Simulation summary

GdLuO3 (R3c); DFT (PBEsol); static dielectric constant: 17.1
merwinite (Ca3MgSi2O8); r2SCAN meta-GGA; static dielectric constant: 15.9